Computed values

| crystal | space group | system | method | remark | result |
|---|---|---|---|---|---|
| GaAlNAs | R3m | (11-20) surface, 3.5 Å film | GGA-PBE | - | surface energy γ 0.11 J/m^2 |
| In2Ga2Te3Se | - | sheet | HSE | doubtful | EA 3.46 eV |